Simulation summary

Calculations on the gas-phase dissociation Y(NMe2)2(OH) → Y(NMe2)(OH) + NMe2 with PBE0-D3(BJ)//ωB97X-D3(BJ) (remark: not checked against measurements) yield a bond strength (BDE, 0 K) of 3.35 eV. With r²SCAN-D4//ωB97X-D3(BJ), we obtain for the gas-phase dissociation NbO(OH)(OiPr)2 → NbO(OiPr)2 + OH (remark: not checked against measurements) a bond strength (BDE, 0 K) of 5.07 eV. Calculations on the gas-phase dissociation Ru(NMe2)2 → Ru(NMe2) + NMe2 with CCSD(T)//ωB97X-D3(BJ) (remark: not checked against measurements) yield a bond strength (BDE, 0 K) of 3.10 eV. Calculations on the gas-phase dissociation InMe3(NCMe) → InMe3 + MeCN (NCMe: acetonitrile) with CCSD(T)//ωB97X-D3(BJ) (remark: not checked against measurements) yield a bond strength (BDE, 0 K) of 0.48 eV. Calculations on the gas-phase dissociation YH(NEtMe)2 → Y(NEtMe)2 + H with PBE0-D3(BJ)//ωB97X-D3(BJ) (remark: not checked against measurements) yield a bond strength (BDE, 0 K) of 2.92 eV. With PBE0-D3(BJ)//ωB97X-D3(BJ), we obtain for the gas-phase dissociation Sb(OH)(OiPr)2 → Sb(OiPr)2 + OH (remark: not checked against measurements) a bond strength (BDE, 0 K) of 3.71 eV. Calculations on bond scission in a free (SiCl3)2O molecule to form SiCl3O and SiCl3 (parent molecule: hexachlorodisiloxane) with CCSD(T)//ωB97X-D3(BJ) (remark: not checked against measurements) yield a bond strength (BDE, 0 K) of 6.03 eV. Calculations on the gas-phase dissociation SnH3(OSiMe3) → SnH3 + OSiMe3 with CCSD(T)//ωB97X-D3(BJ) (remark: not checked against measurements) yield a bond strength (BDE, 0 K) of 4.19 eV. Calculations on the gas-phase dissociation BMe3(OMe2) → BMe2(OMe2) + CH3 with CCSD(T)//ωB97X-D3(BJ) (remark: not checked against measurements) yield a bond strength (BDE, 0 K) of 4.21 eV. Calculations on the gas-phase dissociation MgCl(NEtMe) → MgCl + NEtMe with r²SCAN-D4//ωB97X-D3(BJ) (remark: not checked against measurements) yield a bond strength (BDE, 0 K) of 2.67 eV. With B2GP-PLYP-D3(BJ)//ωB97X-D3(BJ), we obtain for the gas-phase dissociation ScCp2H → ScCpH + Cp (remark: not checked against measurements) a bond strength (BDE, 0 K) of 4.68 eV. With B2GP-PLYP-D3(BJ)//ωB97X-D3(BJ), we obtain for the gas-phase dissociation Ti(CH2tBu)Cl3 → Ti(CH2tBu)Cl2 + Cl (remark: not checked against measurements) a bond strength (BDE, 0 K) of 4.38 eV. With PBE0-D3(BJ)//ωB97X-D3(BJ), we obtain for the gas-phase dissociation IrCp(CO)(thf) → Ir(CO)(thf) + Cp (thf: tetrahydrofuran) (remark: not checked against measurements) a bond strength (BDE, 0 K) of 2.85 eV. With r²SCAN-D4//ωB97X-D3(BJ), we obtain for the gas-phase dissociation SnCl3(hfac) → SnCl2(hfac) + Cl (hfac: hexafluoroacetylacetonato) (remark: not checked against measurements) a bond strength (BDE, 0 K) of 3.33 eV. Calculations on the gas-phase dissociation Hf(NMe2)3(NSi2H6) → Hf(NMe2)2(NSi2H6) + NMe2 with r²SCAN-D4//ωB97X-D3(BJ) (remark: not checked against measurements) yield a bond strength (BDE, 0 K) of 3.87 eV. With r²SCAN-D4//ωB97X-D3(BJ), we obtain for the gas-phase dissociation Sc(NMe2)2(OH) → Sc(NMe2)2 + OH (remark: not checked against measurements) a bond strength (BDE, 0 K) of 5.40 eV.